Calculated properties

vdW-DF run on rhombohedral Al3Ga5Sb8 (R3m) (remark: doubtful: it includes the strain energy of another functional's geometry) finished: ΔE_f = -0.21 eV/atom
DD-RSH-CAM run on tetragonal CuAcOTe (P4/nmm), +1% biaxial strain in the (001) plane finished: calculated smallest valence-to-conduction band gap at the same k-point = 2.644 eV
PBEsol+D3(BJ) run on tetragonal GaB2N2P (I-4m2) (remark: doubtful) finished: conduction-band effective mass = 0.40 m_0
DFT (r2SCAN) run on hexagonal InAuBa (P-6m2), on the lattice of BaPdIn (remark: without LO-TO splitting) finished: highest-frequency Γ mode without LO–TO splitting = 159 1/cm
hybrid DFT (HSE06) run on orthorhombic GaIn3SbAs3 (Amm2) finished: volume = 28.6 Å³/atom
SOGGA run on wolframite-type TaScO4 finished: calculated energy band gap = 4.09 eV
rVV10 run on trigonal PtSn2S3Se3 (P3m1), -1.2% uniaxial strain along [0001] (remark: without LO-TO splitting) finished: highest-frequency Γ mode without LO–TO splitting = 300 1/cm
DFT (PBEsol) run on orthorhombic MgSeO4 (Pmn21) (remark: without LO-TO splitting) finished: highest-frequency Γ mode without LO–TO splitting = 921 1/cm
hybrid DFT (HSE06) run on tetragonal Nb3VC2N2 (P4/mmm) finished: density of electronic states g(E) within roughly 0.2 eV on either side of the Fermi level = 0.416 states/eV per atom
DFT (r2SCAN) run on w-BN (P63mc), +0.5% biaxial strain in the (11-20) plane finished: cell parameter a = 2.555 Å, unit cell dimension c = 4.233 Å, volumetric mass density = 3.453 g cm⁻³, mean distance to the closest neighbouring atom = 1.564 Å, d_min(N–first shell) = 1.564 Å, longest N–X distance (X = first-shell neighbor) = 1.586 Å; vs measured: unstrained BN (wurtzite (B4), P63mc): a = 2.55, c = 4.215 Å (X-ray powder diffraction); unstrained BN (wurtzite, P63mc): density 3.48 g/cm³ (300 K)
DFT (r2SCAN) run on monoclinic In2SrO4 (P21/m) finished: ΔE_f = -2.19 eV/atom
DFT (r2SCAN) run on monoclinic Lu2Ac2Te5S (Cm), -2.4% biaxial strain in the (010) plane finished: min. optical phonon freq. at Γ (imag. as negative) = 35.62 1/cm
DFT (PBEsol) run on trigonal Cu5Be3S6Se2 (P3m1) finished: incompressibility = 91 GPa
hybrid DFT (HSE06) run on orthorhombic VSi2 (Fddd), -1.5% biaxial strain in the (100) plane (remark: without LO-TO splitting) finished: highest-frequency Γ mode without LO–TO splitting = 528 1/cm
MS-PBEl run on hexagonal VWS2Se2 (P-6m2) (remark: doubtful: it includes the strain energy of another functional's geometry) finished: ΔE_f = -0.69 eV/atom
DFT-LDA run on rhombohedral Sc2Se3 (R-3m) finished: total (electronic + ionic) dielectric constant = 19.6
PBEsol+SOC run on hexagonal Sn3Ag2Sr (P6/mmm) finished: calculated energy band gap = 0.00 eV
MACE-MPA-0 (machine-learned potential) run on TiTa (P4/mmm) (remark: doubtful: it relaxed to a cell whose proportions differ from the given one's by over 8%) finished: volume = 17.4 Å³/atom
DFT (PBEsol) run on tetragonal HfY3Mg2 (P4/mmm) finished: incompressibility = 48 GPa
DFT (PBEsol) run on rhombohedral Zn4CdS2Te3 (R3m), +0.8% biaxial strain in the (10-10) plane finished: min. optical phonon freq. at Γ (imag. as negative) = 27.98 1/cm
DFT (r2SCAN) run on Ruddlesden-Popper SnBa2O4, +1.6% biaxial strain in the (001) plane, other dimensions held finished: strain energy per atom = 6.303 meV per atom, average in-plane stress (σ_xx + σ_yy)/2 (tensile > 0) = 3.669 GPa
rVV10 run on orthorhombic CuI (Cmme) finished: min. optical phonon freq. at Γ (imag. as negative) = -46.77 1/cm
DFT (PBEsol) run on tetragonal ScBaSiF (P4/nmm), +0.75% biaxial strain in the (100) plane finished: strain energy per atom = 0.715 meV per atom, average in-plane stress (σ_xx + σ_yy)/2 (tensile > 0) = 0.625 GPa
DFT (r2SCAN) run on LuTaS4 (C2/c), +0.5% uniaxial strain along [001] finished: strain energy per atom = 0.220 meV per atom, longitudinal stress in uniaxial tension (+) or compression (−) = 0.672 GPa